When a (11-20)-oriented surface of Ru4Ti3W (R-3m, No. 166) (8.6 Å film) is calculated with HSE12s (remark: doubtful: it includes the strain energy of another functional's geometry), the surface energy is 2.61 J/m2.
We ran PBEsol on the (10-10) surface of Fe2CoNi3 (P-3m1) (4.3 Å film) and found that its surface energy is 2.70 J/m2.
We ran PBEsol on a (110)-oriented surface of Ni2Ta3 (I4/mmm, No. 139) (8.9 Å film) and found that its surface energy is 2.63 J/m2.
We ran MACE-MPA-0 (machine-learned potential) on a (100)-oriented surface of high-pressure O3U (13.0 Å film) and found that its surface energy is 0.65 J/m2.
When a (010)-oriented surface of K2Ni3S4 (Fddd, No. 70) (5.0 Å film) is calculated with r2SCAN, the surface energy is 0.84 J/m2.
We ran MEAM (force field) on a (101)-oriented surface of Ag9Cu (P4/m, No. 83) (10.1 Å film) and found that its surface energy is 1.00 J/m2.
We ran PBEsol on a (11-20)-oriented surface of LaO6SbSn (P312, No. 149) (5.3 Å film) and found that its surface energy is 1.17 J/m2.
When a (100)-oriented surface of Cu4Pt3 (I4/mmm, No. 139) (4.1 Å film) is calculated with PET-OMat-S (machine-learned potential), the surface energy is 1.83 J/m2.
When a (100)-oriented surface of As2Fe4Y (P4_2/mnm, No. 136) (3.6 Å film) is calculated with r2SCAN (remark: doubtful), the surface energy is 1.56 J/m2.
We ran r2SCAN+SOC on a (010)-oriented surface of Ir3LaMg3Y2 (Amm2, No. 38) (18.8 Å film) (remark: doubtful: it includes the strain energy of another functional's geometry) and found that its surface energy is 1.32 J/m2.
When a (11-20)-oriented surface of CoF6MgSn (P312, No. 149) (10.6 Å film) is calculated with CHGNet 0.3.0 (machine-learned potential), the surface energy is 0.25 J/m2.
We ran MACE-MPA-0 (machine-learned potential) on a (100)-oriented surface of CuMoTi (P4/nmm, No. 129) (7.8 Å film) and found that its surface energy is 2.42 J/m2.